First-principles data

r²SCAN predicts that V4Bi6SrO20 (P-1, triclinic) (remark: without LO-TO splitting) has a highest zone-center phonon frequency of 873 cm⁻¹. r²SCAN+U predicts that NiMn2Ti3(PO4)6 (R3) (remark: without LO-TO splitting) has a highest zone-center phonon frequency of 1263 cm⁻¹. r²SCAN predicts that TaTiBiO6 (P-31c, trigonal) (remark: has imaginary modes; without LO-TO splitting) has a highest zone-center phonon frequency of 745 cm⁻¹. r²SCAN+U gives CoYBa2O5 (P2_1/c, monoclinic) (remark: without LO-TO splitting) a highest zone-center phonon frequency of 705 cm⁻¹. r²SCAN predicts that Sr4GaRuO8 (Cmmm) (remark: without LO-TO splitting) has a highest zone-center phonon frequency of 788 cm⁻¹. r²SCAN+rVV10 predicts that C8H8Cl2CoN2S2 (C2/c, monoclinic) (remark: without LO-TO splitting) has a highest zone-center phonon frequency of 3488 cm⁻¹. r²SCAN gives RbSr(BH4)3 (Pna21) (remark: without LO-TO splitting) a highest zone-center phonon frequency of 2479 cm⁻¹. r²SCAN+rVV10 predicts that AuCaSrAs (F-43m, cubic) (remark: without LO-TO splitting) has a highest zone-center phonon frequency of 163 cm⁻¹.